Calculated properties

Formula  Symmetry  Case  Method  Remark  Result
rhombohedral BiRuO3  #161  -  optB88-vdW  -  calculated electronic band gap 0.0 eV
ZnF2  -  (001) film, about 8 Å thick  HSE06@PBE  -  electron affinity (EA) 3.6 eV
tetragonal Pb3Si2C  #119  (100)-oriented surface, 4.1-Å-thick slab  r²SCAN+rVV10  -  D(E) averaged from about 0.2 eV below to about 0.2 eV above E_F 0.167 states/eV per atom
monoclinic Ge3C  #8  In_Ge (site 1 of 12), 1/36 substitution  DFT (PBEsol)  doubtful: it relaxed to a cell whose proportions differ from the given one's by over 8%  energy of substitution -0.9 eV